DFT results

ωB97X-D3(BJ) gives gaseous IrO4⁺ (singlet, cation of: iridium tetroxide) a distance from central Ir to ligand O of 1.669 Å and an oxygen–iridium–oxygen angle of 109 degrees.